First-principles data

Compound & Case & Theory & Remark & +1/0 trap level above the Si$_{0.75}$Ge$_{0.25}$ valence band edge [eV] \\
\hline
vacant Ge site near the interface between a SiO$_2$ layer and the underlying Si$_{0.75}$Ge$_{0.25}$(001) held at the in-plane lattice constant of Si & 2.1 angstroms inside the Si$_{0.75}$Ge$_{0.25}$ from interface 1, at a site with 1 Ge and 3 Si bonds & TASK & one site in one model; one charge is only metastable; the defect moves or rebonds away from this site; includes a wider rearrangement of the stack; its rebonding leaves an atom further out short of a bond; the same calculation in HSE06 missed its lab check & -0.42 \\